Formula; Space group; Theory; Formation energy per atom [eV/atom]
RbCuPdS5; P21/m; r2SCAN; -0.54
tetragonal intermetallic YMg₄In₂; P4₂/mnm; r2SCAN; -0.24
MnIn2AlSe6; C2/c; r2SCAN+rVV10; -0.71
Pd15Bi4Sb; P4/mmm; r2SCAN; -0.24
rhombohedral rubidium cerium zinc bromide RbCeZn₂Br₈; R-3; r2SCAN+U; -1.58
monoclinic C₁₀H₈MnO₆; C2/c; r2SCAN+rVV10; -0.54
orthorhombic barium tantalum oxide Ba₃Ta₂O₇; Cmmm; r2SCAN+rVV10; -3.11
La3Ru2Cu2Ge4; Immm; r2SCAN; -0.73
tetragonal intermetallic Ni₉Cu₂Ga; P4/mmm; r2SCAN; -0.05
tetragonal SrEuAg₂Te₂F₂; P4mm; r2SCAN; -2.12
monoclinic CsVOCl₄; C2; r2SCAN+rVV10; -1.93
orthorhombic TlBr₂Cl; Pnna; r2SCAN+rVV10; -0.69
Na2CuP2O7; P21/c; r2SCAN; -2.17
monoclinic yttrium cobalt fluoride YCoF₅; C2/c; r2SCAN+U; -3.52
orthorhombic intermetallic Sr₂PdGa₃; Pmm2; r2SCAN; -0.62
TlPaGeO5; C2/c; r2SCAN; -2.51
monoclinic strontium bismuth molybdenum oxide SrBi₂Mo₄O₁₆; C2/c; r2SCAN; -2.13
tetragonal cerium indium germanide Ce₂InGe₂; P4/mbm; r2SCAN; -0.79
hexagonal intermetallic Sc₃CuAl₃Sn₂; P-62m; r2SCAN; -0.53
orthorhombic barium indium tin sulfide Ba₂InSnS₅; Cmc2₁; r2SCAN+rVV10; -1.45
tetragonal potassium manganese iridium phosphide KMnIrP₂; I-4m2; r2SCAN; -0.67
monoclinic intermetallic Sc₃Ni₂Sn₄; C2/m; r2SCAN; -0.55
Sr3Ni4P4; Immm; r2SCAN; -0.87
K4Cu3(HAsO4)2(AsO4)2; P21/c; r2SCAN+U; -1.53
triclinic silver iridium oxide AgIrO₃; P-1; r2SCAN; -0.58
monoclinic NaCrO(PO₄); C2/c; r2SCAN+U; -2.37
monoclinic Na₂SrCoV₂O₈; P2₁/c; r2SCAN+U; -2.45
TaAuAl; P4/nmm; r2SCAN; -0.26
Bi2CdCoO6; P1; r2SCAN+U; -1.22
cubic intermetallic BaCoGa₃; Pm-3m; r2SCAN; -0.33
LiFeHP2O7; P-1; r2SCAN+U; -2.21
tetragonal intermetallic Nb₅Pd₄Au; P4/mmm; r2SCAN; -0.27